Calculated properties

Crystal  Symmetry  Functional  Computed least direct gap [eV]
monoclinic CaGeP2S6  Pc, No. 7  HSE06 hybrid DFT  3.15